According to BKS (force field), beta-tridymite SiO2 (+1.6% (10-10) biaxial strain, out-of-plane dimension fixed) has an energy relative to the unstrained cell of 10.08 meV/atom and a mean in-plane stress, positive in tension of 5.794 GPa.
At the DFT-PBEsol level, SnSi3O8 (C2, #5) (biaxially strained by -1.5% in the (001) plane) shows a volume of 15.2 Å³ per atom.